DFT results

At the ωB97X-D3(BJ) level, gaseous SnH2Ph⁺ (singlet, cation of: dihydrido(phenyl)tin) shows a vibrational zero-point energy of 2.855 eV.